## Y4BiTe3 [I4/mmm], (100) surface, 9.2 Å film
DFT-HSE06 results
work function φ: 2.88 eV

## Ti3Nb13 [Amm2]
DFT-r2SCAN results
a: 6.588 Å
b: 9.293 Å
lattice parameter c: 9.322 Å

## SrIn2I4 [C2/m], (100) surface, 12.2 Å film
HSE12 results
calculated energy band gap: 3.36 eV

## hexagonal Ni6HfGe4 (nickel hafnium germanide) [P-6m2, no. 187], iron atom occupying a nickel lattice site (Fe_Ni) (11-fold site), 1 in every 18 substituted
DFT-HSE06 results
mean density of states in a window of roughly ±0.4 eV centred on EF: 0.341 states/eV per atom